DFT results

r²SCAN+D4 gives neutral Hg on the Te site (Hg_Te) in HgNaKTe2 (I-4m2) (25-atom supercell, referenced to the pure elements) a formation enthalpy of 1.30 eV.
PET-MAD-S 1.6 (machine-learned potential) gives a neutral Y vacancy (V_Y) (next to 3 Bi and 3 P) in Y3PBi2 (P-3m1) (24-atom supercell, referenced to the pure elements) a formation enthalpy of 4.39 eV.
PET-OMAD-S (machine-learned potential) predicts that a neutral Ga vacancy (V_Ga) (next to 6 Hf and 8 Pd) in Ga2Pd3Hf (P-3m1) (36-atom supercell, referenced to the pure elements) has a formation enthalpy of 2.27 eV.
HSE06 hybrid DFT predicts that a neutral Mg vacancy (V_Mg) in Mg2EuSb2 (P-3m1) (30-atom supercell, referenced to the pure elements) (remark: doubtful: it includes the strain energy of another functional's geometry) has a formation enthalpy of 2.95 eV.
DFT (PBEsol) predicts that a neutral H interstitial (H_i) in InLaF6 (Fm-3m) (32-atom supercell, referenced to the pure elements) has a formation enthalpy of 2.28 eV.
r²SCAN+D3(BJ) predicts that neutral In on the Zr site (In_Zr) in In4ZrSc5 (P4/mmm) (40-atom supercell, referenced to the pure elements) has a formation enthalpy of -0.80 eV.
r2SCAN meta-GGA gives neutral S on the Te site (S_Te) (site 5 of 5) in Hg4Cd2STe5 (P3m1) (36-atom supercell, referenced to the pure elements) a formation enthalpy of 0.13 eV.
vdW-DF-cx gives a neutral Sr vacancy (V_Sr) (site 1 of 2) in InSr2KBr6 (R3) (30-atom supercell, referenced to the pure elements) (remark: doubtful: it includes the strain energy of another functional's geometry) a formation enthalpy of 5.22 eV.
BLYP predicts that a neutral Si vacancy (V_Si) (site 1 of 12) in SnSi6 (Cm) (tin-rich, 42 atoms/cell) (remark: doubtful: it includes the strain energy of another functional's geometry) has a formation enthalpy of 0.16 eV.
DFT (PBEsol) predicts that neutral Ge on the Al site (Ge_Al) in AlSr2GeAs (P-1) (30-atom supercell, referenced to the pure elements) has a formation enthalpy of 0.37 eV.
PET-OMat-S (machine-learned potential) predicts that neutral Hf on the Al site (Hf_Al) (site 1 of 4) in Al8WHf3 (Cm) (36-atom supercell, referenced to the pure elements) has a formation enthalpy of 1.01 eV.
r2SCAN meta-GGA gives neutral Nb on the Ta site (Nb_Ta) (site 1 of 2) in ordered Ta0.375Nb0.625P (P1) (32-atom supercell, referenced to the pure elements) a formation enthalpy of -0.16 eV.
HSE06 hybrid DFT predicts that a neutral Zn vacancy (V_Zn) (next to 2 Ag, 2 Hf and 7 Zn) in Zn14AgHf (Amm2) (32-atom supercell, referenced to the pure elements) (remark: doubtful: it includes the strain energy of another functional's geometry) has a formation enthalpy of 0.54 eV.
rVV10 gives a neutral Te vacancy (V_Te) in TeOSe (P2_1/m) (24-atom supercell, referenced to the pure elements) (remark: doubtful: the cell's symmetry or starting geometry may have kept it from a lower structure) a formation enthalpy of 2.26 eV.
r²SCAN+rVV10 predicts that a neutral Ge-on-Co antisite in CoNiZnGe (F-43m) (32-atom cell, from the pure elements) (remark: doubtful: it includes the strain energy of another functional's geometry) has a formation enthalpy of 2.53 eV.
r²SCAN+rVV10 predicts that a neutral Cl vacancy (V_Cl) (site 2 of 2) in Mn2Cl2BrI (Cm) (24-atom supercell, referenced to the pure elements) has a formation enthalpy of 4.23 eV.